In2AgTe3I(010) (Cm, No. 8), 4.4 Å thick by AM05 -> electron affinity (EA) 3.47 eV
SiSSe (P21/c, No. 14), two-dimensional (2D) nanosheet, layer count 1 by HSE06+D3 -> ionization energy 6.92 eV